DFT results

formula & symmetry & method & result \\
\hline
monoclinic Zr$_4$CoSi$_4$ & C2/m, #12 & PET-OMat-S (machine-learned potential) & minimum optical phonon frequency ω$_{min}$ at the Γ point (imaginary modes negative) 131.1 cm-1 \\
monoclinic Y$_2$ScAlN$_4$ & C2/m, #12 & mTASK & conduction-band effective mass 0.31 m_e \\